crystal & symmetry & theory & p-type doping limit above the VBM [eV] & upper limit of the Fermi level under n-type doping, measured down from the CBM [eV] \\
\hline
K2PdS & No. 63 & the study of doping limits (r2SCAN, against HSE06's band edges) & -2.31 & 0.62 \\
Y4MgS7 & No. 12 & the study of doping limits (r2SCAN, against HSE06's band edges) & 1.23 & -0.74 \\